Calculated properties

Q: What does r²SCAN give for B$_{2}$Fe$_{5}$Hf$_{2}$W (space group No. 127)?
A: The formation energy per atom is -0.24 eV per atom.